First-principles data

[PBEsol] MnCaO3 (space group Pnma, orthorhombic), (100) slab, t_film = 10.6 Å (remark: not the ground state): electron affinity = 5.15 eV
[PBEsol] NaCoF4 (space group Cmmm), (010) surface, 10.7 Å film: electron affinity = 7.02 eV
[PBEsol] Pt6TeSe10S, nanosheet (remark: doubtful): electron affinity = 4.34 eV
[PBEsol] Li3Al2GaO6 (space group C2/m), (010) surface, 4.3 Å film: electron affinity = 3.03 eV
[rev-vdW-DF2] MoWO6 (space group Amm2, orthorhombic), nanosheet, 1-layer-thick film (remark: doubtful): electron affinity = 8.85 eV
[PBEsol] Ga2InAs3 (space group Cmc21, orthorhombic), (110) slab, t_film = 8.0 Å: electron affinity = 3.83 eV
[revPBE] SnHfSr2O6 (space group I4/m, tetragonal), (100) slab, t_film = 5.7 Å: electron affinity = 1.72 eV
[RPBE] GaCuSeTe (space group Cc, monoclinic), (010) slab, t_film = 4.2 Å: electron affinity = 3.39 eV
[PBE+D3(BJ)] Mg4CdO5 (space group Immm), (010) surface, 8.7 Å film: electron affinity = 2.75 eV
[PBE+D3] zinc-blende InP (space group F-43m, cubic), (110) slab, t_film = 8.4 Å: electron affinity = 4.03 eV [observed: electron affinity 4.38 eV (single crystal, (110) face, photoelectric threshold minus gap)]
[LDA] Pb2SSe (space group P4/mmm, tetragonal), (110) slab, t_film = 12.0 Å: electron affinity = 3.67 eV
[LDA] Al2InN2As (space group P3m1, trigonal), (11-20) slab, t_film = 3.5 Å: electron affinity = 3.88 eV